First-principles data

Calculations on additional Br adatom on Mo(110) already carrying 3.6 Br atoms/nm² (A = 1.12 nm²) with optB88-vdW//rev-vdW-DF2 (remark: the same calculation in rev-vdW-DF2 missed its lab check on clean surfaces) yield an adsorption energy (negative if bound) of -3.84 eV and a change in adsorption energy from the clean surface (positive if weaker) of 0.18 eV.